Computed values

With r2SCAN with HSE06 band edges, we obtain for substitutional Zn on the Ba site in tetragonal BaTiO₃ (P4mm, #99) (using elemental reference phases for the atomic chemical potentials) (remark: the perfect host is probably unstable at 0 K; not checked against measurements) a defect formation energy at mid-gap of 5.14 eV and a lowest-formation-energy charge state at midgap of 0.00 e.